First-principles data

cesium hexafluorostannate(IV) (P-3m1) by DFT (r2SCAN) -> static dielectric constant ε0 6.3
KGaGe (P63/mmc) by r2SCAN+rVV10 -> static dielectric constant ε0 19.9
CoCs3F6 (Fm-3m) by DFT (r2SCAN) -> static dielectric constant ε0 8.3
Ca2BiBr (R-3m) by r2SCAN+rVV10 -> static dielectric constant ε0 16.2
rubidium silicofluoride (Fm-3m) by DFT (r2SCAN) -> static dielectric constant ε0 4.7
BeCd3Te4 (P-43m) by r2SCAN+rVV10 -> static dielectric constant ε0 10.3
cubic KSF (Fm-3m) by r2SCAN+rVV10 -> static dielectric constant ε0 4.6
K2SeO3 (P-3) by hybrid DFT (HSE06) -> static dielectric constant ε0 6.8